We ran r2SCAN+rVV10 on O2 over fluorinated m-ZrO2(001) (7.5 F_br per nm²) (adsorbed as the whole molecule, 0.93 per square nanometre) and found that its surface distortion energy is 0.02 eV, its adsorbate preparation energy is 0.00 eV, its adsorbate-surface interaction energy relative to the deformed fragments is -0.30 eV, its nonlocal vdW term of the adsorption energy is -0.12 eV, its change in zero-point energy upon adsorption is 0.03 eV and its highest adsorbate harmonic frequency is 1618 cm⁻¹.
We ran r2SCAN+rVV10 on acetylacetone (enol) adsorbed on hydroxylated α-Al2O3(0001), with 5.1 terminal OH and 5.1 bridging OH per nm² (coverage 0.73 per nm², intact) (remark: a bond of the surface opens) and found that its surface distortion energy is 1.60 eV, its adsorbate preparation energy is 1.12 eV, its adsorbate-surface interaction energy relative to the deformed fragments is -4.25 eV and its nonlocal vdW term of the adsorption energy is -0.45 eV.
When octafluorocyclobutane adsorbed on hydroxylated β-Ga2O3(010), with 5.8 terminal OH and 5.8 bridging OH per nm² (adsorbed as the whole molecule, 0.73 per square nanometre) is calculated with r2SCAN+rVV10, the surface distortion energy is 0.01 eV, the adsorbate preparation energy is 0.01 eV, the adsorbate-surface interaction energy relative to the deformed fragments is -0.61 eV and the nonlocal vdW term of the adsorption energy is -0.37 eV.
When trisilylamine adsorbed on hydroxylated hexagonal La2O3(0001), with 10.0 OH per nm² (coverage 0.83 per nm², intact) is calculated with r2SCAN+rVV10 (remark: one of several forms of this termination; the surface is metastable, as it has a lower form; a bond of the surface opens), the surface distortion energy is 1.34 eV, the adsorbate preparation energy is 2.63 eV, the adsorbate-surface interaction energy relative to the deformed fragments is -5.25 eV and the nonlocal vdW term of the adsorption energy is -0.50 eV.